Calculated properties

Calculations on Ga2In6Sb5PAs2 (Cm) with r²SCAN yield a volumetric mass density of 5.472 g/cm³, an average nearest-neighbour interatomic distance of 2.621 Å, a lattice constant a of 15.34 Å, a lattice parameter b of 8.863 Å, a lattice parameter c of 8.834 Å and a lattice parameter β (conventional cell) of 125.1 degrees.
With r²SCAN, we obtain for Ta<sub>5</sub>Mo (Cmmm) a volumetric mass density of 15.71 g/cm³, an average nearest-neighbour interatomic distance of 2.801 Å, a lattice constant a of 3.264 Å, a lattice parameter b of 13.92 Å, a lattice parameter c of 4.656 Å and a Ta–neighbour distance averaged over the 8 closest atoms of 2.846 Å.
With r²SCAN, we obtain for ordered Ta<sub>0.75</sub>Nb<sub>0.25</sub>AsSe (C2) a volumetric mass density of 9.136 g/cm³, an average nearest-neighbour interatomic distance of 2.641 Å, a lattice constant a of 6.287 Å, a lattice parameter b of 12.25 Å, a lattice parameter c of 6.287 Å and a lattice parameter β (conventional cell) of 110.1 degrees.
Calculations on Pd<sub>3</sub>Au<sub>3</sub>Ag<sub>3</sub>In<sub>5</sub>Sn (R3) with r²SCAN yield a volumetric mass density of 10.66 g/cm³, an average nearest-neighbour interatomic distance of 2.733 Å, a Sn–neighbour distance averaged over the 6 closest atoms of 2.901 Å and an In–neighbour distance averaged over the 6 closest atoms of 2.798 Å.